First-principles data

the reaction H2* → 2 H* on Ir(211) precovered with 9.1 O per nm², 1.09 nm² cell; harmonic transition-state theory on RPBE//rev-vdW-DF2 (remark: the layer rearranges into a lower form than its reference; the layer has a lower arrangement that the search missed; the search may have missed a lower arrangement of the layer; the saddle is mainly another motion than the bond's breaking); log10 of the reverse reaction rate per site in s⁻¹ at unit coverages and 300 °C 7.8
step CH₃OH* + Cl* → CH₃O* + HCl* on Mo(110) with a preadsorbed Cl coverage of 8.9 nm⁻², 1.12 nm² cell; harmonic transition-state theory on RPBE//rev-vdW-DF2 (remark: the layer rearranges into a higher form than its reference, and a lower one may exist; the saddle has no imaginary mode on a rigid slab); log10 of the reverse reaction rate per site in s⁻¹ at unit coverages and 300 °C 0.9
step Si₂H₆* + Cl* → SiH₃SiH₂* + HCl* on Ru(0001) with a preadsorbed Cl coverage of 5.9 nm⁻², 1.02 nm² cell; harmonic transition-state theory on optB88-vdW//rev-vdW-DF2 (remark: the same calculation in rev-vdW-DF2 missed its lab check on clean surfaces' barriers; an adsorbate has partly split; the barrier may be too high, as the path starts above the reactants' lowest state; a lower path, on which other bonds change too, may exist; the barrier may be too low, as DFT didn't follow the whole path); log10 of the reverse reaction rate per site in s⁻¹ at unit coverages and 300 °C 0.6
reaction Rh(MeCp)(chd)* + O* → Rh(MeCp)* + cyclo[CH(O)CHCH2CH2CHCH]* on Rh(100), chd: 1,3-cyclohexadiene; harmonic transition-state theory on RPBE//rev-vdW-DF2 (remark: a ligand is bound by another atom than usual; an adsorbate's ring lies on the surface, and has nearly left its metal; the path may rise further; only an estimate, as no saddle converged); log10 of the reverse reaction rate per site in s⁻¹ at unit coverages and 300 °C -3.4